Crystal  Symmetry  Method  Result
ordered Sn0.25Ge0.25Si0.5O2  C2  DFT (r2SCAN)  unit-cell parameter a 7.113 Å; cell parameter along the b axis 7.089 Å; c-axis lattice parameter 7.184 Å
Ta2SSe3  R3m  PBE+D3(BJ)  unit-cell parameter a 6.788 Å; c-axis lattice parameter 18.57 Å; crystallographic density Dx 8.485 g/cm^3; avg. NN distance rNN 2.533 Å; average interlayer spacing 6.189 Å
TiPt7Si8  Pm  DFT (r2SCAN)  unit-cell parameter a 8.243 Å; cell parameter along the b axis 3.584 Å; c-axis lattice parameter 8.248 Å
TiTaSi4  C2/m  DFT-PBEsol  unit-cell parameter a 13.60 Å; cell parameter along the b axis 3.531 Å; c-axis lattice parameter 7.173 Å; crystallographic density Dx 6.578 g/cm^3; avg. NN distance rNN 2.495 Å; β angle of the conventional unit cell 90.06 deg